crystal	space group	method	C44 [GPa]	C55 [GPa]	C66 [GPa]
PbIBr (lead bromoiodide)	Pnma, #62	r²SCAN+rVV10	19.3	10.4	9.0